* C2H6 adsorbed on Mo(111): r²SCAN+rVV10//rev-vdW-DF2 (remark: the same calculation in rev-vdW-DF2 missed its lab check) E_ads (negative if bound) -0.41 eV, energy of formation from CH4(g) and H2(g) 0.39 eV
* HF adsorbed on Si(100)-(2×1), with one Cl on each dimer atom, coverage 0.85 per nm², intact: RPA@PBEsol//r²SCAN+rVV10 (remark: not checked against measurements) adsorption energy E_ads (negative = exothermic) -0.10 eV